We ran r2SCAN meta-GGA on CoPPd [P4/nmm, tetragonal] and found that its 3d orbital population per Co atom (occupied states) is 8.0, its centre of gravity of the occupied Co 3d states with respect to the Fermi energy is -2.54 eV, its 4d orbital population per Pd atom (occupied states) is 9.2, its centre of gravity of the occupied Pd 4d states with respect to the Fermi energy is -3.79 eV, its 3p orbital population per P atom (occupied states) is 3.6 and its centre of gravity of the occupied P 3p states with respect to the Fermi energy is -5.92 eV.